{"compound": "cubic BaMg3Se4", "space_group": "No. 221", "method": "DFT-PBEsol", "directionally averaged hole effective mass (harmonic mean) [mₑ]": 0.300, "Voigt–Reuss–Hill shear modulus [GPa]": 31.03, "VRH-averaged elastic modulus E [GPa]": 77.89, "highest Γ-point phonon frequency of the simulation cell [1/cm]": 237.2, "Poisson's ratio (Hill)": 0.255, "aggregate compressional wave velocity V_P [km s⁻¹]": 4.671}
{"compound": "rhombohedral I6Na2PbSr", "space_group": "No. 146", "method": "TASK", "directionally averaged hole effective mass (harmonic mean) [mₑ]": 2.173}